* a-SiOₓ with x = 1.5 and one extra W atom, charge +1 e, most stable site in each amorphous cell, cell-averaged: DFT (r2SCAN) (remark: the glass is a bond-switching model) total spin magnetic moment 2 μB
* V_O+H near the interface of the Al-doped HfO2/SiO2 stack on Si(001), 0.5 Å into the amorphous SiO2 from interface 2, the first interface of SiO2 with HfO2: hybrid DFT (HSE06) (remark: one site in one model) M_tot (spin) for charge state +1 0.00 μB, nearest-neighbor distance of the H atom, to Si, charge state +1 1.468 Å, IAO-based partial atomic charge on H at total charge +1 -0.18 e
* a Si dangling bond (backed by three C) with added O near the interface of nitrided SiO2 on the polar faces of 4H-SiC, 0.7 Å into the 4H-SiC from interface 1, the Si face, (0001), of 4H-SiC against nitrided SiO2: hybrid DFT (HSE06) (remark: one site in one model; the passivant also bonds to other atoms) M_tot (spin) for charge state +1 0.00 μB, nearest-neighbor distance of the O atom, to N, charge state +1 1.467 Å, IAO-based partial atomic charge on O at total charge +1 -0.54 e
* O on N's site with added H near the interface of pseudomorphic Al0.25Ga0.75N on GaN(0001), 3.4 Å into the Al0.25Ga0.75N from interface 1, the Ga face, (0001), of GaN against Al0.25Ga0.75N: hybrid DFT (HSE06) (remark: one site in one model) M_tot (spin) for charge state 0 0.00 μB
* Si_Ga near the Si3N4/GaN polar-face interfaces, 4.0 Å deep in GaN from interface 2, the N-polar (000-1) face of GaN in contact with Si3N4, 4-fold N coordinated: hybrid DFT (HSE06) (remark: one site in one model) M_tot (spin) for charge state +1 0.00 μB, nearest-neighbor distance of the Si atom, to N, charge state +1 1.783 Å, IAO-based partial atomic charge on Si at total charge +1 1.44 e
* Mg on Mo's site in free-standing monolayer 2H-MoSe2: hybrid DFT (HSE06) (remark: such sites, shapes and spins missed their lab check) total spin magnetisation (q = +1) 1 μB, d_NN(Mg–Se), q = +1 2.63 Å, atomic charge of Mg by Bader partitioning, total charge +1 1.65 e, d_NN(Mg–Se), q = 0 2.62 Å, atomic charge of Mg by Bader partitioning, total charge 0 1.66 e, d_NN(Mg–Se), q = -1 2.63 Å
* near-interfacial V_O center in the Al2O3 (amorphous)/β-Ga2O3(-201) stack, site with 4 Ga nearest neighbours, 6.0 Å into β-Ga2O3 from interface 1: hybrid DFT (HSE06) (remark: one site in one model) M_tot (spin) for charge state 0 0.00 μB, minimum gallium–gallium separation across the vacancy in the 0 charge state 2.91 Å
* V_O near the interface of m-ZrO2 (001) over amorphous SiO2, 4.6 Å deep in the a-SiO2 layer measured from interface 2, bonded to 2 Si: hybrid DFT (HSE06) (remark: one site in one model) M_tot (spin) for charge state 0 0.00 μB, minimum silicon–silicon separation across the vacancy in the 0 charge state 2.45 Å
* V_O + SH complex near the a-SiO2/a-InGaZnO4 interface, d_int = 0.8 Å (in a-InGaZnO4, from interface #1): hybrid DFT (HSE06) (remark: one site in one model; the passivant doesn't stay bonded at the defect) M_tot (spin) for charge state +3 0.00 μB
* an N vacancy with added H near the interface of SiO2 on the polar faces of GaN, 1.3 Å into the GaN from interface 1, the Ga face, (0001), of GaN against SiO2: hybrid DFT (HSE06) (remark: one site in one model; its depth differs with its charge) M_tot (spin) for charge state +1 1 μB, nearest-neighbor distance of the H atom, to Ga, charge state +1 1.531 Å, IAO-based partial atomic charge on H at total charge +1 -0.07 e, highest Hirshfeld atomic spin density, on Si, q = +1 0.33 μB
* O vacancy with 2 N in place of 2 O beside it near the interface of orthorhombic Hf0.5Zr0.5O2(100) on amorphous SiO2, d = 0.7 Å from interface 1, in the o-Hf0.5Zr0.5O2 region: hybrid DFT (HSE06) (remark: one site in one model; involves a charge at which two N have bonded as N2 or its anion; the defect moves or rebonds away from this site) M_tot (spin) for charge state +4 0.00 μB
* near-interface V_Si at SiO2/relaxed Si0.5Ge0.5(001), 0.8 Å into the Si0.5Ge0.5 from interface 2, at a site bonded to 1 Ge + 2 O + 1 Si: hybrid DFT (HSE06) (remark: one site in one model) M_tot (spin) for charge state +2 0.00 μB, shortest O–Si separation across the vacancy, charge state +2 1.64 Å
* O vacancy with added H near the interface of SiO2 on Si0.75Ge0.25(001) strained to Si, 0.3 Å from interface 1 on the Si0.75Ge0.25 side: hybrid DFT (HSE06) (remark: one site in one model) M_tot (spin) for charge state -1 0.00 μB, nearest-neighbor distance of the H atom, to Si, charge state -1 1.483 Å, IAO-based partial atomic charge on H at total charge -1 -0.12 e
* one HF molecule on free-standing graphene with a four-atom hole (one C and its three neighbours), at the transition state for passing through: r²SCAN+rVV10 (remark: the spin state depends on the k-mesh) net magnetic moment 2 μB
* near-interface V_Si in the Si(001)/SiO2 system, interface model 3, 2.1 Å into Si from interface 1, 4-fold Si-coordinated site: hybrid DFT (HSE06) (remark: one site in one model; the defect moves or rebonds away from this site; its rebonding leaves an atom further out short of a bond) M_tot (spin) for charge state 0 0.00 μB, minimum silicon–silicon separation across the vacancy in the 0 charge state 2.40 Å
* Al on In's site with added F near the interface of amorphous HfO2 on amorphous In2O3, 6.7 Å into the amorphous In2O3 from interface 1: hybrid DFT (HSE06) (remark: one site in one model) M_tot (spin) for charge state +2 1 μB, highest Hirshfeld atomic spin density, on O, q = +2 0.50 μB
* adatom of Zr on free-standing monolayer ZrNCl (β): hybrid DFT (HSE06) (remark: the same atoms are lower as another defect; such sites, shapes and spins missed their lab check) total spin magnetisation (q = +2) 2 μB, total spin magnetisation (q = +1) 1 μB
* O on N's site with added H near the interface of Al2SiO5 on GaN(0001), in the GaN, 4.1 Å away from interface 1 with Al2SiO5, gallium face (0001): hybrid DFT (HSE06) (remark: one site in one model; its depth differs with its charge) M_tot (spin) for charge state +2 0.00 μB
* a regular O atom (as a self-trapping site) near the interface of amorphous Al2O3 on amorphous InGaZn4O7, 5.6 Å into the amorphous InGaZn4O7 from interface 1, at a site bonded to 1 In + 2 Zn: hybrid DFT (HSE06) (remark: one site in one model) M_tot (spin) for charge state 0 0.00 μB
* an O vacancy with added 2 H near the interface of HfO2 on GaN(0001), 0.8 Å into the amorphous HfO2 from interface 1, the Ga face, (0001), of GaN against HfO2: hybrid DFT (HSE06) (remark: one site in one model) M_tot (spin) for charge state 0 0.00 μB
* O interstitial near the o-Hf0.5Zr0.5O2(100)/a-Al2O3 interface, 4.7 Å into the orthorhombic Hf0.5Zr0.5O2 from interface 2, bonded to 1 Hf + 2 Zr at charge 0, bonded to 2 Hf + 2 Zr at charge -2: hybrid DFT (HSE06) (remark: one site in one model; the defect moves or rebonds away from this site; its depth differs with its charge) M_tot (spin) for charge state -1 1 μB, nearest-neighbor distance of the O atom, to Zr, charge state -1 2.146 Å, IAO-based partial atomic charge on O at total charge -1 -0.80 e, highest Hirshfeld atomic spin density, on O, q = -1 0.51 μB
* V_O near the interfaces of a ZrO2/SiO2 bilayer on Si(001), depth 3.7 Å into a-ZrO2 from the second SiO2–ZrO2 interface (interface 3), bonded to 3 Zr: hybrid DFT (HSE06) (remark: one site in one model) M_tot (spin) for charge state +2 0.00 μB, minimum zirconium–zirconium separation across the vacancy in the +2 charge state 3.34 Å
* 2H-decorated Si vacancy near the Si4O5N2/Si(001) interface, 3.4 angstroms inside the silicon from interface 1: hybrid DFT (HSE06) (remark: one site in one model) M_tot (spin) for charge state +2 0.00 μB
* As dangling bond backed by one each of As, Ga and In, with a SH group added, near the interface of Al2O3 on As-terminated In0.5Ga0.5As(001), top interface Al2O3/In0.5Ga0.5As(001) with As termination, no. 1, 0.9 Å on the In0.5Ga0.5As side: hybrid DFT (HSE06) (remark: one site in one model; the passivant doesn't stay bonded at the defect; the defect moves or rebonds away from this site) M_tot (spin) for charge state -2 0.00 μB